- amorphous Al2O3 surface with OH at an areal density of 7.2 nm⁻², Br atom (bonded to Si; Br-Si 2.21 Å; one of 2 alike) of intact adsorbed SiBr4, coverage 0.90 × 10¹⁴ cm⁻²: r²SCAN+rVV10 (remark: one small patch, and a learned potential made the glass; the surface is metastable, as it has a lower form; at best metastable, as a reacted form is lower) height above the adsorbate-free surface's top heavy atom 2.7 Å
- α-cristobalite SiO2(101) with 4.9 single silanols per nm², N atom (in C4H12N2Si; bonded to 2 C and Si; N-C 1.45 Å, N-Si 1.69 Å) of the adsorbed product of the step O-SiH(NMe2)2* + H → O-SiH(NMe2)(NMeCH2)* + H2 (earlier: SiH(NMe2)3 binds at O-H and loses NMe2 as HNMe2), coverage 0.61 per nm²: r²SCAN+rVV10 (remark: the product may have lower forms) height above the adsorbate-free surface's top heavy atom 1.8 Å
- bare CoSi2(111), ending in a Si-Co-Si trilayer, C atom (in C4CoO4; bonded to O and Co; C-O 1.14 Å, C-Co 1.79 Å; one of 2 alike) of reacted Co2(CO)8 (split into 2 × C4CoO4 (on Co and Si)), coverage 0.91 per nm²: r²SCAN+rVV10 (remark: other products may be lower) height above the adsorbate-free surface's top heavy atom 3.0 Å
- clean NiAl(110) surface, F atom (in C4F4; bonded to C; F-C 1.37 Å; one of 2 alike) of reacted hexafluorobutadiene (split into 2 × F (on Al) and C4F4 (on Al and Ni)), coverage 1.08 × 10¹⁴ cm⁻²: r²SCAN+rVV10 (remark: other products may be lower) height above the adsorbate-free surface's top heavy atom 2.3 Å